First-principles data

monoclinic Ca-La-Ni-Ga compound CaLa₂Ni₄Ga₂ (C2/m), (1 1 0) slab, 7.6 Å film / r2SCAN meta-GGA / mean distance to the closest neighbouring atom: 2.519 Å / extent of the slab's atomic coordinates along the surface normal: 6.899 Å / min. internuclear distance: 2.302 Å
SrPt2Zn4 (P42/mnm), (100) surface, 11.5 Å film / r2SCAN meta-GGA / mean distance to the closest neighbouring atom: 2.619 Å / extent of the slab's atomic coordinates along the surface normal: 11.39 Å / min. internuclear distance: 2.447 Å
orthorhombic Ag₂GeS₃ (Imm2), (1 0 0) slab, 3.8 Å film / HSE06 hybrid DFT / mean distance to the closest neighbouring atom: 2.246 Å / extent of the slab's atomic coordinates along the surface normal: 2.424 Å / min. internuclear distance: 2.120 Å
tetragonal Ba-Au-Ga-Al compound BaAu₂GaAl (I4̄m2), (1 0 0) slab, 6.7 Å film / r2SCAN meta-GGA / mean distance to the closest neighbouring atom: 2.757 Å / extent of the slab's atomic coordinates along the surface normal: 4.538 Å / min. internuclear distance: 2.558 Å
monoclinic Nb-W-Mo compound NbW₄Mo (C2/m), (1 0 0) slab, 7.8 Å film / r2SCAN meta-GGA / mean distance to the closest neighbouring atom: 2.593 Å / extent of the slab's atomic coordinates along the surface normal: 6.166 Å / min. internuclear distance: 2.547 Å
InGa2BAs4 (R3m), (11-20) surface, 3.9 Å film / r2SCAN meta-GGA / mean distance to the closest neighbouring atom: 2.267 Å / extent of the slab's atomic coordinates along the surface normal: 2.773 Å / min. internuclear distance: 1.989 Å
CaPdNiP₂ (calcium palladium nickel phosphide), (100) slab, about 8 Å thick, with La for the outermost Ca / GGA-PBEsol / mean distance to the closest neighbouring atom: 2.394 Å / geometric thickness (center to center of the outermost atoms): 6.161 Å / nearest-neighbor distance between a substituted site and the rest of the film: 2.996 Å
tetragonal BeZnS₂ (beryllium zinc sulfide) (I4̄2d), (1 1 0) slab, 7.2 Å film / HSE06 hybrid DFT / mean distance to the closest neighbouring atom: 2.111 Å / extent of the slab's atomic coordinates along the surface normal: 5.941 Å / min. internuclear distance: 2.010 Å
monoclinic Hf₄ZrC₂N₃ (C2/m), (1 0 0) slab, 18.6 Å film / r2SCAN meta-GGA / mean distance to the closest neighbouring atom: 2.200 Å / extent of the slab's atomic coordinates along the surface normal: 17.43 Å / min. internuclear distance: 2.017 Å
tetragonal In₂AlTe₄ (indium aluminum telluride) (I4̄2m), (1 0 1) slab, 5.7 Å film / GGA-PBEsol / mean distance to the closest neighbouring atom: 2.679 Å / extent of the slab's atomic coordinates along the surface normal: 4.059 Å / min. internuclear distance: 2.615 Å
tetragonal RaSr₂F₆ (radium strontium fluoride) (I4/mmm), (1 0 0) slab, 4.2 Å film / HSE06 hybrid DFT / mean distance to the closest neighbouring atom: 2.422 Å / extent of the slab's atomic coordinates along the surface normal: 2.955 Å / min. internuclear distance: 2.348 Å
monoclinic Ba₂Hf₃O₈ (barium hafnium oxide) (C2/m), (1 1 0) slab, 11.4 Å film / r2SCAN meta-GGA / mean distance to the closest neighbouring atom: 2.093 Å / extent of the slab's atomic coordinates along the surface normal: 9.525 Å / min. internuclear distance: 1.888 Å
tetragonal UCu₂Ge₂ (uranium copper germanide) (I4/mmm), (1 0 0) slab, 6.0 Å film / GGA-PBEsol / mean distance to the closest neighbouring atom: 2.506 Å / extent of the slab's atomic coordinates along the surface normal: 4.265 Å / min. internuclear distance: 2.361 Å
Mg2CdSe3 (Cc), (010) surface, 19.0 Å film / HSE06 hybrid DFT / mean distance to the closest neighbouring atom: 2.565 Å / extent of the slab's atomic coordinates along the surface normal: 17.27 Å / min. internuclear distance: 2.498 Å
Cd5S3Se2 (Cm), (010) surface, 4.2 Å film / r2SCAN meta-GGA / mean distance to the closest neighbouring atom: 2.492 Å / extent of the slab's atomic coordinates along the surface normal: 2.906 Å / min. internuclear distance: 2.464 Å
orthorhombic Sr₂HfS₄ (strontium hafnium sulfide) (Pbam), (1 0 0) slab, 14.6 Å film / HSE06 hybrid DFT / mean distance to the closest neighbouring atom: 2.636 Å / extent of the slab's atomic coordinates along the surface normal: 13.98 Å / min. internuclear distance: 2.390 Å
hexagonal Ti₄AuGaC₂ (titanium gold gallium carbide) (P6̄m2), (112̄0) slab, 6.1 Å film / r2SCAN meta-GGA / mean distance to the closest neighbouring atom: 2.201 Å / extent of the slab's atomic coordinates along the surface normal: 4.531 Å / min. internuclear distance: 1.971 Å
HoVO4 (I41/a), (001) surface, 11.1 Å film / GGA-PBEsol / mean distance to the closest neighbouring atom: 1.810 Å / extent of the slab's atomic coordinates along the surface normal: 10.07 Å / min. internuclear distance: 1.691 Å
CaNiCN, (100) slab, about 9 Å thick (on the ordered crystal's own axes), with Sr for the outermost Ca / GGA-PBEsol / mean distance to the closest neighbouring atom: 1.765 Å / geometric thickness (center to center of the outermost atoms): 7.370 Å / nearest-neighbor distance between a substituted site and the rest of the film: 2.531 Å
tetragonal LaRu₂P₂ (lanthanum ruthenium phosphide) (I4/mmm), (1 0 1) slab, 11.3 Å film / GGA-PBEsol / mean distance to the closest neighbouring atom: 2.460 Å / extent of the slab's atomic coordinates along the surface normal: 10.19 Å / min. internuclear distance: 2.234 Å
tetragonal ScTiP (scandium titanium phosphide) (P4/nmm), (0 0 1) slab, 14.1 Å film / r2SCAN meta-GGA / mean distance to the closest neighbouring atom: 2.636 Å / extent of the slab's atomic coordinates along the surface normal: 11.87 Å / min. internuclear distance: 2.580 Å
ScAgGa (Immm), (100) surface, 8.9 Å film / r2SCAN meta-GGA / mean distance to the closest neighbouring atom: 2.708 Å / extent of the slab's atomic coordinates along the surface normal: 6.966 Å / min. internuclear distance: 2.526 Å
La-Hg compound LaHg₂, (112̄0) slab, about 8 Å thick, with Cd for the outermost Hg / GGA-PBEsol / mean distance to the closest neighbouring atom: 3.031 Å / geometric thickness (center to center of the outermost atoms): 5.256 Å / nearest-neighbor distance between a substituted site and the rest of the film: 2.983 Å
monoclinic Ag₄SiSe₄ (Cm), (0 1 0) slab, 17.6 Å film / r2SCAN meta-GGA / mean distance to the closest neighbouring atom: 2.450 Å / extent of the slab's atomic coordinates along the surface normal: 17.31 Å / min. internuclear distance: 2.243 Å